| Formula | Space group | Functional | Remark | E_f [eV per atom] |
|---|---|---|---|---|
| FeCo4Zn2Sn | P4/mmm | r2SCAN | doubtful | 0.05 |
| rhombohedral CaCuBr6 | R-3, rhombohedral | PBEsol | - | -0.84 |
| tetragonal Sr5Pt2Sn | I4/mcm, tetragonal | r2SCAN | - | -0.79 |
| monoclinic ordered Zr0.5Ti0.5Ni2Te3 | Pm, monoclinic | optB88-vdW | doubtful: it includes the strain energy of another functional's geometry | -0.42 |
| trigonal Nb2Ti3Mo4 | P-3m1, trigonal | HSE06 | - | -0.08 |
| cubic Ca2CoPO6 | Fm-3m, cubic | r2SCAN | - | -2.36 |
| monoclinic Pd4Te3SeCl8 | Cm, monoclinic | MACE-MPA-0+D3(BJ) (machine-learned potential) | - | -0.57 |
| Zr2V6SiGe3 | C2 | PBEsol | - | -0.35 |